Computed values

Q: What does harmonic transition-state theory on optB88-vdW//rev-vdW-DF2 give for the reaction Ru(CO)2* → Ru(CO)* + CO* on Ru(0001) (remark: the same calculation in rev-vdW-DF2 missed its lab check on barriers)?
A: The log10 k_fwd (s⁻¹) at 200 °C is 9.9, the log10 k_fwd (s⁻¹) at 300 °C is 10.6, the log10 k_fwd (s⁻¹) at 400 °C is 11.1 and the 300 °C reverse rate constant per site at unit coverages, log10(k/s⁻¹) is 10.1.